We ran r²SCAN on Sr₁₃Al₆Ge₈O [C2/m] and found that its plasma frequency is 1.55 eV, its rms Fermi velocity is 3.29 ×10⁵ m/s, its resistivity times mean free path is 75.3 ×10⁻¹⁶ Ω m², its lowest plasma frequency is 0.32 eV, its highest plasma frequency is 2.49 eV and its resistivity times mean free path along best axis is 31.6 ×10⁻¹⁶ Ω m².

We ran r2SCAN+rVV10 on tantalum molybdenum sulfide (Ta₄MoS₈) [P3̄m1] and found that its plasma frequency is 2.76 eV, its rms Fermi velocity is 3.34 ×10⁵ m/s, its resistivity times mean free path is 24.9 ×10⁻¹⁶ Ω m², its lowest plasma frequency is 0.36 eV, its highest plasma frequency is 3.36 eV and its resistivity times mean free path along best axis is 16.7 ×10⁻¹⁶ Ω m².

When the Pd-Cu-Zn compound Pd₆Cu₅Zn [Cmmm] is calculated with r²SCAN, the plasma frequency is 5.74 eV, the rms Fermi velocity is 8.71 ×10⁵ m/s, the resistivity times mean free path is 13.2 ×10⁻¹⁶ Ω m², the lowest plasma frequency is 5.70 eV, the highest plasma frequency is 5.78 eV and the resistivity times mean free path along best axis is 12.9 ×10⁻¹⁶ Ω m².

When the Y-Co compound Y₂Co [C2/m] is calculated with r²SCAN, the plasma frequency is 1.96 eV, the rms Fermi velocity is 2.29 ×10⁵ m/s, the resistivity times mean free path is 31.5 ×10⁻¹⁶ Ω m², the lowest plasma frequency is 1.72 eV, the highest plasma frequency is 2.38 eV and the resistivity times mean free path along best axis is 23.7 ×10⁻¹⁶ Ω m².